Calculated properties

Q: What does r2SCAN+U shifted to the HSE06 gap give for CaMnB$_2$O$_5$ [P2$_1$/c]?
A: The refractive index for 589 nm light polarised parallel to the b-axis is 1.72, the refractive index at 589 nm at 33° to the c axis is 1.74 and the n(589 nm) at 45° from the a axis is 1.75.

Task: estimate the r2SCAN+U shifted to the HSE06 gap result for BaCoF$_4$ [Cc].
Answer: refractive index for 589 nm light polarised parallel to the b-axis 1.54, index of refraction along c at a wavelength of 589 nm 1.56 and index of refraction along a at a wavelength of 589 nm 1.57

Q: What does r2SCAN+rVV10 shifted to the HSE06 gap give for C$_5$H$_7$BClNO$_2$ [Pc]?
A: The n(589 nm) at 53° from the a axis is 1.68, the refractive index for 589 nm light polarised parallel to the b-axis is 1.74 and the refractive index at 589 nm at 37° to the c axis is 1.84.

Task: estimate the r2SCAN shifted to the HSE06 gap result for RaMgPH [P3m1].
Answer: real part of the refractive index at 589 nm with the electric field perpendicular to c 2.84 and index of refraction along c at a wavelength of 589 nm 2.76

Q: What does r2SCAN shifted to the HSE06 gap give for Sr$_3$Al$_2$TiO$_8$ [P$\bar{3}$m1]?
A: The real part of the refractive index at 589 nm with the electric field perpendicular to c is 1.92 and the index of refraction along c at a wavelength of 589 nm is 1.96.

Task: estimate the r2SCAN shifted to the HSE06 gap result for Ba2AlNbS6 [R-3m].
Answer: real part of the refractive index at 589 nm with the electric field perpendicular to c 4.25 and index of refraction along c at a wavelength of 589 nm 4.19

Task: estimate the r2SCAN+rVV10 shifted to the HSE06 gap result for Rb$_3$Ca$_2$I$_2$Cl$_5$ [I4/mmm].
Answer: real part of the refractive index at 589 nm with the electric field perpendicular to c 1.72 and index of refraction along c at a wavelength of 589 nm 1.75

Task: estimate the r2SCAN shifted to the HSE06 gap result for SrSeO3 [P1].
Answer: refractive index at 589 nm at 48° to the c axis 1.64, real part of the refractive index at 589 nm with the electric field 26° off the b axis 1.66 and n(589 nm) at 4° from the a axis 1.70

Q: What does r2SCAN+rVV10 shifted to the HSE06 gap give for SiP$_2$S$_6$ [R3]?
A: The real part of the refractive index at 589 nm with the electric field perpendicular to c is 2.95 and the index of refraction along c at a wavelength of 589 nm is 2.40.

Task: estimate the r2SCAN+rVV10 shifted to the HSE06 gap result for Li2TlPSe4 [I-42m].
Answer: real part of the refractive index at 589 nm with the electric field perpendicular to c 2.83 and index of refraction along c at a wavelength of 589 nm 2.78

Task: estimate the r2SCAN shifted to the HSE06 gap result for KV$_2$SbO$_8$ [Pnma].
Answer: index of refraction along a at a wavelength of 589 nm 1.99, refractive index for 589 nm light polarised parallel to the b-axis 1.91 and index of refraction along c at a wavelength of 589 nm 1.97

As measured, ZnSiN2 (Pna21) has a refractive index of 2.179 (film, at 676.4 nm, in the basal plane, TE min guided mode, assumed to be n_x) and a refractive index of 2.205 (film, at 676.4 nm, along c, TE max guided mode, assumed to be n_z).
Task: estimate the r2SCAN shifted to the HSE06 gap result for chalcopyrite ZnSiN$_2$.
Answer: real part of the refractive index at 589 nm with the electric field perpendicular to c 2.18 and index of refraction along c at a wavelength of 589 nm 2.15

Task: estimate the r2SCAN+rVV10 shifted to the HSE06 gap result for C$_4$H$_{12}$N$_6$O$_3$ [P$\bar{1}$].
Answer: n(589 nm) at 41° from the a axis 1.53, real part of the refractive index at 589 nm with the electric field 34° off the b axis 1.66 and refractive index at 589 nm at 20° to the c axis 1.79

Task: estimate the r2SCAN+U shifted to the HSE06 gap result for brownmillerite-type Ca$_2$Fe$_2$O$_5$.
Answer: index of refraction along a at a wavelength of 589 nm 2.09, refractive index for 589 nm light polarised parallel to the b-axis 2.13 and index of refraction along c at a wavelength of 589 nm 2.10

Task: estimate the r2SCAN+U+rVV10 shifted to the HSE06 gap result for CoNpI6 [C2/m].
Answer: n(589 nm) at 31° from the a axis 2.43, refractive index at 589 nm at 32° to the c axis 2.59 and real part of the refractive index at 589 nm with the electric field 45° off the b axis 2.60

Task: estimate the r2SCAN shifted to the HSE06 gap result for Gd$_3$VO$_7$ [C222$_1$].
Answer: index of refraction along a at a wavelength of 589 nm 2.35, refractive index for 589 nm light polarised parallel to the b-axis 2.43 and index of refraction along c at a wavelength of 589 nm 2.38